ScGaN2 (P4/mmm, tetragonal) was studied in DFT (PBEsol), where its bulk modulus B_0 equals 209 GPa. Pb7S5Te2 (C2/m) was studied in PET-OMat-S (machine-learned potential), where its bulk modulus B_0 equals 45 GPa. Within GFN1-xTB (tight binding), SiGe (P3m1, trigonal) is found to have a bulk modulus B_0 of 77 GPa. Within PET-OMAD-S (machine-learned potential), In3Ga2ScN6 (P3m1, trigonal) is found to have a bulk modulus B_0 of 143 GPa. Within PET-OMAD-S (machine-learned potential), AuAg (R-3m) is found to have a bulk modulus B_0 of 138 GPa. Within GFN1-xTB (tight binding), Ti3GaN4 (Pm-3m, cubic) is found to have a bulk modulus B_0 of 215 GPa. Tl2SnGeCl6 (Pm, monoclinic) was studied in SevenNet-0 (machine-learned potential), where its bulk modulus B_0 equals 10 GPa. Te-I was studied in DFT-LDA, where its bulk modulus B_0 equals 41 GPa. In the lab, Te (P3121) shows a bulk modulus of 23.3 GPa (298 K). SrHfBr2 (P-3m1, trigonal) was studied in PET-MAD-S 1.6 (machine-learned potential), where its bulk modulus B_0 equals 36 GPa. BaHfO2S (P4/mmm, tetragonal) (under an applied pressure of 3 GPa) was studied in SevenNet-l3i5 (machine-learned potential), where its bulk modulus B_0 equals 118 GPa. CdLiBi (P4/nmm, tetragonal) was studied in DFT (PBEsol), where its bulk modulus B_0 equals 41 GPa. Within Stillinger-Weber (force field), HgZnS2 (P3m1) is found to have a bulk modulus B_0 of 87 GPa.